crystal & space group & system & theory & surface energy per unit area [J/m2] \\
\hline
CuMg2ScSe4 & #8 & (010) surface plane & DFT-r2SCAN & 0.54 \\
SrNb2Se4 & #11 & (001) surface plane & r²SCAN+rVV10 & 0.67 \\
Ba7Bi2Te4 & #1 & (010) surface plane & r²SCAN+rVV10 & 0.54 \\
LaZnPO & #129 & (101) surface plane & DFT-r2SCAN & 0.89 \\